First-principles data

compound	symmetry	functional	electronic DOS in a window of about ±0.2 eV centered on the Fermi energy [states/eV per atom]
D019 Ni3Zr	P63/mmc	r2SCAN	0.252